Calculated properties

We ran DFT (LDA) on Mg2ZnO3 (I4/mmm) (+0.5% biaxial strain in the (100) plane) and found that its strain energy Es is 0.538 meV/atom and its avg. in-plane stress (+ = tension) is 1.853 GPa.

When CoPtNiSi3 (Pmm2, #25) (+1% equibiaxial strain in (100), other strain components zero) is calculated with PET-OMat-S (machine-learned potential) (remark: doubtful: it relaxed to a cell whose proportions differ from the given one's by over 8%), the strain energy Es is 3.066 meV/atom and the avg. in-plane stress (+ = tension) is 3.520 GPa.